Calculated properties

[r2SCAN+DMFT at 600 K, paramagnetic] ZrMoN (P4/nmm): DMFT mass enhancement = 1.06, Sommerfeld parameter γ per f.u. in dynamical mean-field theory (DMFT) = 2.6 mJ/(mol K²), DMFT instantaneous local magnetic moment = 1.717 μB, DMFT bandgap Eg in the PM phase = 0.0 eV